Simulation summary

PBE+D4 predicts that the (11-20) rhombohedral InLiAsCl surface in No. 160 (8.4-Å-thick slab) (remark: doubtful: it includes the strain energy of another functional's geometry) has a specific surface energy of 0.45 J/m^2. DFT-PBEsol predicts that a neutral B interstitial in hexagonal WC in P-6m2 (under -1.5% of biaxial strain in the (0001) plane, 36-atom cell) (remark: doubtful: the average over energy may be far from the value at the Fermi level itself, and can even change the other way) has an electronic density of states near the Fermi level (within about 0.4 eV) of 0.131 states/eV per atom.